rhombohedral Cd2O(O2) (space group R-3m, rhombohedral); DFT-r2SCAN; shear modulus: 31 GPa; E: 86 GPa
orthorhombic Sc2InO(061) surface (space group Cmcm, orthorhombic); r2SCAN+rVV10; E_vac − E_F: 3.40 eV
rhombohedral HfVO3(10-14) surface (space group R-3, rhombohedral); DFT-r2SCAN; surface energy: 1.35 J m-2
orthorhombic Ti12NiAl6Si17 (space group Amm2, orthorhombic); DFT-PBEsol; cell volume per atom: 14.2 Å³ per atom